Computed values

beta-silicon nitride, point defect N_i, charge -2, spin 1/2, about C1 symmetry by HSE06 (remark: this charge is never the stable one) → spin population summed over all N atoms 1.00 electrons, spin population summed over all Si atoms 0.00 electrons